Computed values

crystal & system & method & remark & minimum segregation energy over all sites, referenced to an interstitial site in bulk NiSi (negative = attractive) [eV] \\
\hline
carbon atom occupying an interstitial hole at the (110) twin grain boundary in MnP-type NiSi & one segregated atom for every 0.68 nm² of boundary & r²SCAN & not checked against measurements & -0.75 \\